The (110) surface of VPd2Cu (P4/mmm) (9.6 Å film) was studied in vdW-DF3-opt1, where its surface energy equals 2.13 J/m².